Compound, Case, Method, Remark, "Base-10 logarithm of the equilibrium fractional coverage of the intact adsorbate at 250 °C, without reactions"
a-SiO₂ with an OH site density of 4.1 sites/nm², "bis(cyclopentadienyl)dimethylhafnium adsorbed on a full inhibitor layer of trimethoxy(propyl)silane (bound by Si(nPr)(OMe)3 + H* → SiC5H13O2* + CH4O; 2.8 per nm²), less one molecule per cell,, 10 Pa gas pressure, 1.45 nm² cell", transition-state theory on ωB97M-V//r2SCAN+rVV10, not checked against measurements; one patch of a glass that a learned potential made; the slab has a lower form; with estimated vibrations, -6.2